Calculated properties

Task: estimate the r2SCAN+rVV10 result for single Sc atom on suspended single-layer 1H-WSe2 with one V_Se in the top face (landing site when arriving from above) (remark: this method missed its lab check).
Answer: out-of-plane position relative to the sheet centre plane 2.10 Å

Q: What does r2SCAN+rVV10 give for Mn adatom on freestanding 1T-PtSe2 (monolayer) with an isolated Pt vacancy (landing site when arriving from above) (remark: this method missed its lab check; the atom pulls one of the sheet's from its place)?
A: The out-of-plane position relative to the sheet centre plane is 0.12 Å.